Simulation summary

- monoclinic HfO2 (P21/c): DFT (PBE) energy relative to the fluorite structure -90.31 meV/atom
- ZrO2 (P42/nmc): SevenNet-l3i5 (machine-learned potential) energy relative to the fluorite structure -28.08 meV/atom
- CaF2 (P4/mmm, #123): DFT (PBE) (remark: doubtful: it includes the strain energy of another functional's geometry) energy relative to the fluorite structure 243.6 meV/atom